Computed values

CuAu-type copper indium sulfide, hafnium-on-indium substitution, 1 in 8
functional: PBEsol
substitutional energy: -1.0 eV

La₃AuAg₃(100) (Imm2), 5.6 Å film
functional: vdW-DF-cx
calculated band gap Eg: 0.0 eV

YZr₃N₄ (Pm3̄m), neutral vacant yttrium site, 32-atom cell
functional: r2SCAN
DOS within ~0.4 eV of EF: 0.235 states/eV per atom

Ga₅Al₂Sb₇ (I4̄m2), arsenic-on-antimony substitution (site 4 of 4), 1 in 14
functional: HSE06
substitutional energy: -0.2 eV

LaAg (Pnma)
functional: rMS-RPBEl
remark: doubtful: it includes the strain energy of another functional's geometry
formation energy from the elements: -0.3 eV per atom

Ti2TaBi, (110) film, about 12 Å thick
functional: HSE06
vacuum work function: 4.2 eV

Ti2GaC MAX phase (P63/mmc), (11-20) surface, 4.6 Å film
functional: AM05
DOS within ~0.2 eV of EF: 0.773 states/eV per atom

BaCd₂ (Imma)
functional: HSE12
DOS within ~0.2 eV of EF: 0.564 states/eV per atom

SrCaCr₂O₈ (C2/m)
functional: LDA+U
remark: doubtful: it includes the strain energy of another functional's geometry
energy relative to the composition-weighted average of CaCrO₄ and SrCrO₄ in their Imma forms: -0.483 meV/atom

BaSr₄Ca₈(100) (C2/m), 18.9 Å film
functional: PBEsol
vacuum work function: 2.7 eV

MgLa2SiO6 (I4/m), (100) surface, 8.0 Å film
functional: MACE-MPA-0 (machine-learned potential)
surface energy per unit area: 1.0 J/m²

CsRb₃Gd₄Se₈ (R3̄m)
functional: PET-OMat-S (machine-learned potential)
shear modulus (VRH average): 19.90 GPa
modulus of elasticity (Hill average): 49.94 GPa
single-crystal elastic constant C11: 64.38 GPa
single-crystal elastic constant C12: 19.00 GPa
single-crystal elastic constant C13: 19.56 GPa
single-crystal elastic constant C33: 60.56 GPa

Mg₂ZnHgSSe₃ (Pm)
functional: PBEsol
remark: doubtful
ε(0): 11

SrLaCuTe₃ (P1̄), neutral vacant strontium site, 36-atom cell
functional: r2SCAN
mean radial displacement of the defect's first coordination shell (positive outward): 0.007 Å
greatest distance moved by any host atom: 0.133 Å

Cd₄STe₃ (Pmn2₁), mercury-on-cadmium substitution (site 3 of 3), 1 in 16
functional: LC-ωPBE
calculated largest eigenvalue gap in the neighborhood of the Fermi level: 6.149 eV
calculated E_LUMO − E_HOMO: 6.149 eV

SrMg₅Te₆ (C2/m)
functional: HSE06
formation energy from the elements: -1.1 eV per atom

GaAl2PSb2 (P1), neutral Al vacancy (site 4 of 4), 24-atom cell, from the pure elements
functional: PET-OMat-S (machine-learned potential)
defect formation enthalpy ΔHf: 2.6 eV

SrLaTeSe (R3m)
functional: PBEsol
single-crystal elastic constant C13: 41.91 GPa
single-crystal elastic constant C33: 75.50 GPa
single-crystal elastic constant C44: 45.46 GPa
ν (Hill average): 0.269
polycrystalline P-wave velocity: 3.967 km s⁻¹
polycrystalline shear wave velocity: 2.231 km s⁻¹

α-cristobalite SiO2 (P41212), Pb substituting for Si, 1 in 8
functional: r2SCAN+rVV10
substitutional energy: 7.8 eV

FePt₂(001) (I4₁/amd), 5.7 Å film
functional: HISS
magnetic moment: 1.4 μ_B/atom

LaMnRuP₂ (I4̄m2)
functional: PBEsol
remark: without LO-TO splitting
ω_max(Γ): 415 1/cm

Ta5Sn (Cmmm), (010) surface, 6.8 Å film
functional: PET-OMat-S (machine-learned potential)
surface energy per unit area: 2.9 J/m²

HfNb₇Al₂C₆ (P3m1)
functional: PBEsol
single-crystal elastic constant C33: 363.8 GPa
single-crystal elastic constant C44: 171.3 GPa
ν (Hill average): 0.214

rock-salt CaO (Fm-3m)
functional: HSE06
calculated largest eigenvalue gap in the neighborhood of the Fermi level: 5.312 eV
calculated E_LUMO − E_HOMO: 5.312 eV
measured: band gap = 6.9 eV (direct, from optical data)